Simulation summary

DFT-r2SCAN gives Li2SnGeSe3S [Cm] (-1.6% biaxial strain in the (100) plane) a frequency of the lowest Γ-point optical mode (negative values denote imaginary frequencies) of 56.80 cm-1, a mean clamped-ion dielectric constant of 7.348 and a long-wavelength index of refraction (isotropic average) of 2.711.